Simulation summary

[r2SCAN] Si in Fd-3m, ordered alloy with Ge on 1 of 8 Si sites, neutral Si7Ge cell of symmetry P-43m, in tension along [111], other stresses relaxed (remark: on a k-mesh that may miss the band edges): calculated band gap at 0% tensile strain (highest occupied to lowest unoccupied level, zero if the solute adds carriers) = 0.59 eV, calculated band gap at 1% tensile strain (highest occupied to lowest unoccupied level, zero if the solute adds carriers) = 0.56 eV, calculated band gap at 2.5% tensile strain (highest occupied to lowest unoccupied level, zero if the solute adds carriers) = 0.50 eV, calculated band gap at 5% tensile strain (highest occupied to lowest unoccupied level, zero if the solute adds carriers) = 0.37 eV, calculated band gap at 7.5% tensile strain (highest occupied to lowest unoccupied level, zero if the solute adds carriers) = 0.24 eV, calculated band gap at 10% tensile strain (highest occupied to lowest unoccupied level, zero if the solute adds carriers) = 0.16 eV
[HSE06 on r²SCAN geometries] AlN in P63mc, ordered alloy with Ga on 1 of 4 Al sites, wurtzite structure, neutral Al3GaN4 cell of symmetry P3m1, Ga fills whole (0001) planes, in tension along [0001], other stresses relaxed (remark: on a coarse k-mesh that may miss the band edges): Eg at the highest stress reached in r2SCAN (highest filled to lowest empty state, 0 if the impurity supplies carriers) = 2.76 eV
[HSE06 on r²SCAN geometries] cubic Ge in Fd-3m, shear plane (001), shear direction [100], remaining stresses zero (remark: on a coarse k-mesh that may miss the band edges): Eg at the highest stress reached with r2SCAN = 0.00 eV
[r2SCAN] Σ99 (771)[1-10] symmetric tilt grain boundary in diamond-cubic C (remark: from thin grains and few k-points, so it can be tenths of an eV off; a lower structure may exist): calculated Eg = 3.60 eV